First-principles data

- monoclinic mercury zinc selenide Hg2ZnSe3 (Cc): r2SCANh formation energy -0.5 eV/atom